r²SCAN+rVV10 run on GeSe (amorphous), reaction Ge-Se + CH3OH → Ge-OCH3 + H-Se of one molecule with one Ge-Se bond, at one 2.58 Å bond picked as typical, with the attacked Ge bonded to 2 Se and 1 Ge, and the leaving Se to 3 Ge at angles of 92° and 93° to the bond, in the product (remark: a learned potential made the glass; other bonds change too) finished: Ge···Se separation of the attacked centre and the leaving atom = 3.44 Å, separation between the Ge under attack and the incoming molecule's O = 1.83 Å, O(molecule)–H(transferred) distance = 2.07 Å, Se(leaving)–H(transferred) distance = 1.49 Å